We ran HSE06 on wurtzite BeTe (P63mc) (+0.75% biaxial strain in the (11-20) plane) and found that its volume is 22.6 Å³/atom.